DFT results

Task: estimate the harmonic transition-state theory on rev-vdW-DF2 result for the reaction Hf(NH)I3* → Hf(HI)NI2* on Hf/N-terminated HfN(100) (remark: this method missed its lab check on barriers; the program warned about an electronic state).
Answer: log10 of the rate constant of the forward reaction in s⁻¹ at 200 °C -19.9, log10 of the rate constant of the forward reaction in s⁻¹ at 300 °C -14.0, log10 of the rate constant of the forward reaction in s⁻¹ at 400 °C -9.9 and base-10 logarithm of the reverse reaction rate constant in s⁻¹ at 300 °C 11.2

Task: estimate the harmonic transition-state theory on r2SCAN+rVV10//rev-vdW-DF2 result for scission of CHOH* into HCO* and H* on Si-terminated MnP-type RhSi(011) (cell axes ordered b < a < c) (remark: the same calculation in rev-vdW-DF2 missed its lab check on barriers).
Answer: log10 of the rate constant of the forward reaction in s⁻¹ at 200 °C 9.3, log10 of the rate constant of the forward reaction in s⁻¹ at 300 °C 10.0, log10 of the rate constant of the forward reaction in s⁻¹ at 400 °C 10.5 and log₁₀(k_−1/s⁻¹), reverse step, per site with θ = 1 for each reacting adsorbate, T = 300 °C 5.6

Q: What does harmonic transition-state theory on r2SCAN+rVV10//rev-vdW-DF2 give for the reaction Ni(iPr-dad)* → Ni(CH3CH(CH3)NCHCNCH(CH3)CH3)* + H* on Si-terminated NiSi2(111) (iPr-dad: 1,4-diisopropyl-1,4-diazabutadiene) (remark: the same calculation in rev-vdW-DF2 missed its lab check on barriers)?
A: The log10 of the rate constant of the forward reaction in s⁻¹ at 200 °C is 2.1, the log10 of the rate constant of the forward reaction in s⁻¹ at 300 °C is 4.1, the log10 of the rate constant of the forward reaction in s⁻¹ at 400 °C is 5.6 and the log₁₀(k_−1/s⁻¹), reverse step, per site with θ = 1 for each reacting adsorbate, T = 300 °C is 6.7.

Q: What does harmonic transition-state theory on rev-vdW-DF2 give for the reaction MoHCp2* → MoH(Cp)* + (Cp)* on Mo/N-terminated β-Mo2N(001) (remark: this method missed its lab check on barriers; no saddle, as the path falls straight to the products)?
A: The log10 of the rate constant of the forward reaction in s⁻¹ at 200 °C is 12.3, the log10 of the rate constant of the forward reaction in s⁻¹ at 300 °C is 12.4, the log10 of the rate constant of the forward reaction in s⁻¹ at 400 °C is 12.5 and the log₁₀(k_−1/s⁻¹), reverse step, per site with θ = 1 for each reacting adsorbate, T = 300 °C is 8.5.

Task: estimate the harmonic transition-state theory on RPBE//rev-vdW-DF2 result for the reaction OH* → H* + O* on Si-terminated hexagonal MoSi2(10-11).
Answer: log10 of the rate constant of the forward reaction in s⁻¹ at 200 °C 5.0, log10 of the rate constant of the forward reaction in s⁻¹ at 300 °C 6.4, log10 of the rate constant of the forward reaction in s⁻¹ at 400 °C 7.4 and log₁₀(k_−1/s⁻¹), reverse step, per site with θ = 1 for each reacting adsorbate, T = 300 °C 2.9

Q: What does harmonic transition-state theory on rev-vdW-DF2 give for H atom transfer from adsorbed CH3CH2CH2CH2 to the Si-terminated Mo3Si(110) surface, leaving CH3CH2CH2CH* (remark: this method missed its lab check on barriers)?
A: The log10 of the rate constant of the forward reaction in s⁻¹ at 200 °C is 4.0, the log10 of the rate constant of the forward reaction in s⁻¹ at 300 °C is 5.6, the log10 of the rate constant of the forward reaction in s⁻¹ at 400 °C is 6.8 and the log₁₀(k_−1/s⁻¹), reverse step, per site with θ = 1 for each reacting adsorbate, T = 300 °C is 11.7.

Q: What does harmonic transition-state theory on rev-vdW-DF2 give for cyclo[CCCH2CHCHCHCH2CH](ads) + O(ads) → cyclo[CCCH2CHCHCCH2CH](ads) + OH(ads) on Rh(211) (remark: this method missed its lab check on barriers)?
A: The log10 k_fwd (s⁻¹ per site, unit coverages) at 200 °C is -7.0, the log10 k_fwd (s⁻¹ per site, unit coverages) at 300 °C is -3.5, the log10 k_fwd (s⁻¹ per site, unit coverages) at 400 °C is -1.0 and the log₁₀(k_−1/s⁻¹), reverse step, per site with θ = 1 for each reacting adsorbate, T = 300 °C is -2.3.

Q: What does harmonic transition-state theory on rev-vdW-DF2 give for the O-transfer step from adsorbed CCHCHO to the Ir(111) surface, CCHCHO* → CHCHC* + O* (remark: this method missed its lab check on barriers)?
A: The log10 of the rate constant of the forward reaction in s⁻¹ at 200 °C is -2.7, the log10 of the rate constant of the forward reaction in s⁻¹ at 300 °C is 0.0, the log10 of the rate constant of the forward reaction in s⁻¹ at 400 °C is 1.9 and the log₁₀(k_−1/s⁻¹), reverse step, per site with θ = 1 for each reacting adsorbate, T = 300 °C is 2.3.

Q: What does harmonic transition-state theory on r2SCAN+rVV10//rev-vdW-DF2 give for the reaction SiH2OH* → SiH2* + OH* on Ru/Si-terminated CsCl-type RuSi(110) (remark: the same calculation in rev-vdW-DF2 missed its lab check on barriers; the saddle is mainly another motion than the bond's breaking)?
A: The log10 of the rate constant of the forward reaction in s⁻¹ at 200 °C is -2.5, the log10 of the rate constant of the forward reaction in s⁻¹ at 300 °C is 0.3, the log10 of the rate constant of the forward reaction in s⁻¹ at 400 °C is 2.2 and the log₁₀(k_−1/s⁻¹), reverse step, per site with θ = 1 for each reacting adsorbate, T = 300 °C is 9.3.

Q: What does harmonic transition-state theory on rev-vdW-DF2 give for the reaction Ir(acac)* → Ir* + acac* on Al/Ir-terminated IrAl(110) (acac: acetylacetonate) (remark: this method missed its lab check on barriers; the saddle is mainly another motion than the bond's breaking)?
A: The log10 of the rate constant of the forward reaction in s⁻¹ at 200 °C is 1.4, the log10 of the rate constant of the forward reaction in s⁻¹ at 300 °C is 3.4, the log10 of the rate constant of the forward reaction in s⁻¹ at 400 °C is 4.8 and the log₁₀(k_−1/s⁻¹), reverse step, per site with θ = 1 for each reacting adsorbate, T = 300 °C is 4.4.

Q: What does harmonic transition-state theory on RPBE//rev-vdW-DF2 give for the reaction HCHO* → HCO* + H* on Ru(0001)?
A: The log10 of the rate constant of the forward reaction in s⁻¹ at 200 °C is 13.0, the log10 of the rate constant of the forward reaction in s⁻¹ at 300 °C is 13.1, the log10 of the rate constant of the forward reaction in s⁻¹ at 400 °C is 13.1, the log₁₀(k_−1/s⁻¹), reverse step, per site with θ = 1 for each reacting adsorbate, T = 300 °C is 8.5 and the common logarithm of the reaction probability per molecule striking the surface from the gas at 300 °C is -0.1.

Q: What does harmonic transition-state theory on RPBE//rev-vdW-DF2 give for TiNI3* dissociation into TiI3* and N* on the N/Ti-terminated TiN(100) surface?
A: The log10 of the rate constant of the forward reaction in s⁻¹ at 200 °C is -18.5, the log10 of the rate constant of the forward reaction in s⁻¹ at 300 °C is -12.9, the log10 of the rate constant of the forward reaction in s⁻¹ at 400 °C is -8.9 and the log₁₀(k_−1/s⁻¹), reverse step, per site with θ = 1 for each reacting adsorbate, T = 300 °C is 8.2.